Simulation summary

- Ti2Rh3Ge (space group Cmmm): r²SCAN R at λ = 450 nm 55 %, R at λ = 550 nm 51 %, R at λ = 633 nm 51 %, R at λ = 650 nm 51 %